First-principles data

Crystal, Symmetry, System, Method, Remark, Result
near-interface V_O–S defect in the a-Al2O3/β-Ga2O3(-201) stack, -, "in the amorphous Al2O3, 1.1 Å away from interface 1", TASK, one site in one model; a metastable level in HSE06; includes a wider rearrangement of the stack; the same calculation in HSE06 missed its lab check, (+2/+1) charge-state transition level above the valence-band edge of β-Ga2O3 1.51 eV
"CH3C/NiSi(010) (Ni/Si-terminated, axis convention b < a < c)", -, -, RPBE//rev-vdW-DF2, the same calculation in rev-vdW-DF2 missed its lab check, energy of formation from CH4(g) and H2(g) 2.07 eV
hexagonal zirconium diboride (ZrB2), "P6/mmm, no. 191", point defect Pd_i, RPBE on r2SCAN geometries, not checked against measurements; may not be converged with the cell's size; it pushes an atom of B off its site, "dissolution energy of Pd, referenced to bulk Pd 7.43 eV"
monoclinic hafnium oxide, -, "(Ca_Hf–S_O) defect complex, O site (3 × Hf, 2.04–2.14 Å), q = 0", r²SCAN, -, "Bader partial charge q on one oxygen atom lying 1.8 Å from the defect center -1.19 e; net Bader charge of one oxygen atom located 2.3 Å from the center of the defect, for the lower-valued of 2 kinds of site there -1.36 e; net Bader charge of one oxygen atom located 2.3 Å from the center of the defect, for the higher-valued of 2 kinds of site there -1.29 e; average partial charge from Bader analysis of 2 hafnium atoms 2.6 Å away from the defect center 2.56 e; Bader partial charge q on one oxygen atom lying 3.0 Å from the defect center -1.34 e; average partial charge from Bader analysis of 2 oxygen atoms 3.2 Å away from the defect center -1.32 e"
4H-silicon carbide, -, "(F_C–Ge_Si) defect complex, 4H polytype, charge 0, spin 1/2, on the hexagonal site of Si and the quasi-cubic site of C, about C1 symmetry, nucleus: Si with 4 C at 1.89 to 1.90 Å, 2.66 Å from the atom with the most spin", HSE06, the isotropic part lacks core polarization, weakest principal silicon-29 hyperfine coupling -15.8 MHz; middle principal silicon-29 HFC value by magnitude -15.9 MHz; largest-magnitude principal value of the ²⁹Si hyperfine tensor -21.6 MHz
"Ba,Ta-codoped polar orthorhombic HfO2 (Pca2₁) with 3.12% Ba and 6.25% Ta on the cation sites", -, "stress-free, single Hf29Ta2BaO64 special quasirandom structure, collective polarization reversal through the Pbcm intermediate with oxygen crossing the cation planes", r²SCAN, the same calculation in r2SCAN+rVV10 missed its lab check; real films switch at far lower fields, "forward-switching intrinsic Ec, from the steepest gradient of the energy–polarization path 18.0 MV/cm; intrinsic coercive field from the maximum slope of the switching path, backward 19.3 MV/cm"
amorphous InGaZnO_x (In/Ga/Zn molar ratio 3/1/2), -, "Zn atom (bonded to 4 O; 3.71 Å from the defect) at an O vacancy with one H 4.0 Å away (charge -1; as H on metal; the missing O was bonded to 2 In and 2 Zn; the metals nearest to the vacant site are In at 1.3 Å, In at 1.7 Å, In at 2.8 Å, Zn at 3.8 Å and Ga at 3.8 Å)", r²SCAN, "such values missed their lab check; a learned potential made the glass; metals trap two of the electrons, and in HSE06 such forms are almost never as stable as charge +1", C_Q(⁶⁷Zn) -29.4 MHz; quadrupolar asymmetry parameter ηQ 0.79
amorphous InGaZnO_x (In/Ga/Zn molar ratio 1/2/1), -, "O atom (bonded to 2 In, 1 Ga and 1 Zn; to 2 In and 2 Ga without the defect; 3.62 Å from the defect) at an O vacancy (charge 0; the missing O was bonded to 1 In, 1 Ga and 1 Zn; nearest metals Ga at 1.7 Å, Zn at 1.7 Å, In at 2.9 Å, Ga at 3.1 Å and Ga at 3.2 Å)", r²SCAN, not checked against measurements; a learned potential made the glass; includes a lasting rearrangement of the glass; with the core hole its sign may differ, initial-state ΔBE(O 1s) vs. the O mean in the defect-free film 0.02 eV; initial-state O 1s core-level shift (CLS) from the same atom's binding energy in the pristine structure -0.18 eV
tetragonal zirconium silicate (ZrSiO4), "I4_1/amd, no. 141", "(Al_Si–P_Si) defect complex, global-minimum configuration found for each charge state", HSE06, not checked against measurements, "algebraically smallest eigenvalue of Pij, the elastic dipole tensor, in the 0 charge state (positive if the crystal expands) 3.5 eV; intermediate principal elastic dipole component, charge 0 (sign convention: positive = expansive) 3.5 eV; largest principal value of the elastic dipole tensor in charge state 0 (positive for lattice expansion) 6.4 eV"
hexagonal palladium silicide (Pd2Si), "P-62m, no. 189", "point defect Mo_Pd, most stable of the symmetry-inequivalent sites, chemical-potential limits from the pure elements or the onset of spontaneous vacancies, other compounds neglected", r²SCAN, not checked against measurements, dissolution energy of Mo from bulk Mo (Pd-rich) 1.74 eV; dissolution energy of Mo from bulk Mo (Si-rich) 0.70 eV
"reconstructed alpha-cristobalite SiO2(101) slab with NH2, 3.7 HCl per nm² adsorbed", -, 1.63 nm² surface cell, r2SCAN+rVV10, "the surface is metastable, as it has a lower form", back bonds broken per computational cell 0
wurtzite GaN, P63mc, "As on N's site next to B on Ga's site, net spin 0 μB at charge +2 and 1 μB at charge +1", HSE06, "one vibration describes it poorly; such barriers missed their lab check, and real ones can be far lower", classical barrier for hole capture at charge state +1 (configuration-coordinate diagram) 0.07 eV
"β-phase Ga2O3(010) surface after hydroxylation, with areal densities of 5.8 nm⁻² for terminal OH and 5.8 nm⁻² for bridging OH", -, "reaction O-H* + ZnCl2 → O-ZnCl* + HCl (first ligand exchange), 1.37 nm² surface cell", RPBE//r2SCAN+rVV10, not checked against measurements, "adsorption energy before reaction (negative if bound) -0.55 eV; E(separated products, best site found) − E(separated reactants) -0.12 eV"
CF4(ads) on Ir(100), -, -, rev-vdW-DF2, this method missed its lab check, "adsorption energy ΔE_ads (exothermic negative) -0.15 eV; E_form (ref. HF(g), CH4(g), H2(g)) 2.36 eV"
amorphous InGaZnO_x (In/Ga/Zn molar ratio 1/4/1), -, "O atom (bonded to 1 In and 2 Ga; 2.37 Å from the defect) at interstitial H (charge -1; as a hydroxyl; nearest metals Ga at 2.4 Å, Zn at 2.4 Å, Ga at 2.5 Å, Ga at 2.5 Å and In at 2.8 Å)", LAK on r2SCAN geometries, "such values missed their lab check; a learned potential made the glass; metals trap two of the electrons, and in HSE06 such forms are almost never as stable as charge +1", ¹⁷O quadrupole coupling constant (C_Q) 4.89 MHz
aluminum nitride (AlN), -, "(Hf_Al–Zn_Al) defect complex, charge -1, spin 1/2, about Cs symmetry, nucleus: N with 3 Al at 1.87 to 1.89 Å and 1 Hf at 2.13 Å, 2.13 Å from the atom with the most spin", HSE06, -, CQ(¹⁴N) 0.59 MHz; electric field gradient asymmetry parameter 0.60; atomic spin population (Voronoi partitioning) 0.052 electrons; l = 0 projected spin population in the atom's PAW sphere 0.002 electrons; spin-up minus spin-down p occupation in the atom's PAW sphere 0.009 electrons
tetragonal ordered AlSb0.5As0.5, "P-4m2, no. 115", "point defect Ru_i, ordered phase of the alloy", r2SCAN+rVV10 with HSE06 band edges, "a lower state may be missing; spin-orbit coupling matters here, and is left out; less sure for a partly filled d or f shell", (+/0) CTL above the VBM 0.88 eV; (+/0) CTL below the CBM 0.45 eV
subsurface interstitial N under the stepped Rh(211) surface, -, "the most weakly bound atom of an adsorbed layer of 5.6 N atoms/nm² (4 per cell), with the others left on the surface, most stable site 2.15 to 4.3 Å deep", RPBE on rescaled rev-vdW-DF2 geometries, "the same calculation in rev-vdW-DF2 missed its lab check on pure metals; reference state: metastable, as a structure with two adatoms bonded lies lower", energy relative to adsorbed N 1.57 eV
Ru at the coincidence-site-lattice interface Rh(111)/bcc Ta(110), -, "one solute per 0.75 nm² of interface, lattice-matched at 6:5 surface cells with a 19.5° twist, mismatch strain of -0.4% and -2.4% taken up by Ta", r²SCAN, "not checked against measurements; an idealized interface, with no sites tried inside the Ta; the host has moments that may be an artifact; the conductor would break within itself first", "ΔE_seg (free surface) for a solute moving from a bulk Rh substitutional site onto the Rh fracture surface, negative if bound -0.11 eV"
wurtzite GaN with Be on 16.7% of the cation sites and Ti on 16.7% of the cation sites, -, "stress-free, one quasi-random Ga32Be8Ti8N48 cell, uniform polarization reversal through the layered hexagonal structure", PBEsol, not checked against measurements, "energy barrier to polarisation reversal, ΔEb 290.8 meV per formula unit; relative energy of the reversed state (initial state = 0, dopants not redistributed) 0.4 meV per formula unit; spontaneous polarization Ps (half the switched charge along c) 133.9 μC/cm2"
Mo(CO)6 on an isolated monolayer of WS2, -, "molecular adsorption, coverage 0.72 nm⁻²", r2SCAN+rVV10, not checked against measurements, adsorbate binding energy Eb (more negative = stronger binding) -0.37 eV
"rearranged form of fluorinated wurtzite ZnO(10-10), with F", -, "recoil ejection of ZnF from the surface, kick along the outward normal to the group ZnF as a whole with ligands that it shared with its neighbours, which has 3 Zn-F, 1 Zn-O and 1 F-Zn bonds to the surface and whose Zn lies 1.34 Å below the highest atom, 1.34 nm² cell at 0 K, one trajectory after a recoil of 6.119 eV, the departing fragment being the kicked atoms with any ligands that hung on them, less any that have broken away", r2SCAN molecular dynamics, "may be off, as the trajectory didn't conserve energy well", largest surface-ward force on the departing fragment 4.16 eV/Å; Δz at F_max for the departing fragment 0.46 Å
2H-MoS2, P63/mmc, "F on S's site next to N on S's site, 2H polytype, at the measured lattice, charge -1, Cs symmetry, local vibrational mode: the 2nd highest of 5", r²SCAN, -, Δω_harm (¹⁴N → ¹⁵N at the defect N) -18.4 1/cm
As on Ga's site near the interface of HfO2 on GaAs(110), -, "7.1 Å into the GaAs from interface 2, the lower (110) face of GaAs against HfO2, at a site bonded to 4 As", HSE06, one site in one model, "net spin polarization N↑ − N↓ in charge state +1 1 μ_B; minimum bond length at the As atom (As–As bond), charge state +1 2.514 Å; IAO partial charge on As (charge state +1) 0.22 e; peak single-atom spin from Hirshfeld population analysis, on As, in the +1 charge state 0.19 μ_B"
rhombohedral indium gallium zinc oxide (ZnInGaO4), "R3m, no. 160", "point defect Y_Zn, ordered model, q = +1, n_def = 1×10²⁰ cm⁻³, without phonon-carrier scattering", PBEsol (partly with r2SCAN force constants) + T-matrix and Boltzmann transport, "the same calculation in r2SCAN missed its lab check on dopants that give free carriers; the real, disordered material conducts heat much less well", average inverse relaxation time for phonon-defect scattering at 1.5 THz (mass term only) 0.095 ns⁻¹
free-standing 6-cation-layer (0001) slab of hexagonal P-3m1 La2O3, -, "indexed on a 3.9 × 3.9 × 6.1 Å cell, 2×2 cell, bare, doped with 1 Si for La and 1 N for O per 53 Å² cell, dopants in the outermost cation layer", r2SCAN+rVV10, not checked against measurements; includes a lasting rearrangement of the host, "average bond-vector change from doping in cation layer 1, counting from the doped side 1.62 Å; average bond-vector change from doping in cation layer 2, counting from the doped side 0.62 Å; average bond-vector change from doping in cation layer 3, counting from the doped side 0.26 Å; average bond-vector change from doping in cation layer 4, counting from the doped side 0.05 Å; average bond-vector change from doping in cation layer 5, counting from the doped side 0.02 Å; average bond-vector change from doping in cation layer 6, counting from the doped side 0.02 Å"
orthorhombic rhodium silicide (RhSi), "Pnma, no. 62", "Cd impurity, chemical potentials bounded by the elemental phases or spontaneous vacancy formation, competing compounds not considered", RPBE on r2SCAN geometries, not checked against measurements, "activation energy for interstitial diffusion at equilibrium under Rh-rich conditions, referenced to the most stable site 4.51 eV; activation energy for interstitial diffusion at equilibrium under Si-rich conditions, referenced to the most stable site 4.36 eV"
HfSiO4, I41/amd, "Cu on Hf's site, with the pure elements as reservoirs", r2SCAN with HSE06 band edges, not checked against measurements, defect formation energy at mid-gap 9.93 eV; lowest-formation-energy charge state at midgap -2 e
"perovskite BaTiO3:Sr,Zr (4 Sr_Ba + 4 Zr_Ti per 8 f.u.)", -, "single SQS, zero stress, space group P1, pseudocubic axes with a ≤ b ≤ c", LDA, not checked against measurements; includes local shifts around the defects, average Ti polar off-centering along a 0.052 Å; average b-axis polar displacement of titanium atoms 0.109 Å; average polar shift of Ti in the c direction 0.062 Å
clean Si(100)-p(2×2) with buckled dimers, -, "one impact of a neutral 35 eV Ar atom, 0 K slab, normal-incidence trajectory whose line lies 1.79 Å from one Si at the top and 0.84 Å from another Si 1.4 Å under the top", RPBE on r2SCAN geometries, "not checked against measurements; not converged with the k-mesh; one trajectory, not a mean", "energy of the relaxed post-impact slab and all outgoing species at rest, relative to the initial slab plus the isolated projectile 6.10 eV"
monoclinic ordered Sc0.125Al0.875N, "Cm, no. 8", "point defect Ir_Al, alloy with ordered site occupancy, 2a crystallographic site with 4 adjacent nitrogen atoms, 1.91 Å away on average", r²SCAN, this charge state isn't settled, Bader charge on Ir for defect charge state q = 0 0.78 e; Bader charge on Ir for defect charge state q = -1 0.45 e
the reaction MoBr2* → MoBr* + Br* on Si-terminated Mo5Si3(110), -, -, r2SCAN+rVV10//rev-vdW-DF2, this method puts whole depositions too far uphill, energy of reaction with all species adsorbed separately 0.52 eV